Computed values

compound & space group & case & method & result \\
\hline
orthorhombic IScTe & #59 & sheet, 3-layer stack & PET-MAD-S 1.6+D3(BJ) (machine-learned potential) & cleavage energy E$_{cl}$ 0.25 J m-2 \\
orthorhombic Ca$_{2}$Ga$_{4}$Pd$_{3}$Pt & #21 & cadmium on the gallium site (Cd$_{Ga}$) (site 2 of 3), 1 in every 12 substituted & DFT-PBEsol & a 5.768 Å; unit cell dimension b 5.773 Å; c 11.07 Å; avg. dopant–NN distance (4 neighbors) 2.700 Å; atomic volume change ΔΩ/Ω$_{0}$ 1.069 % \\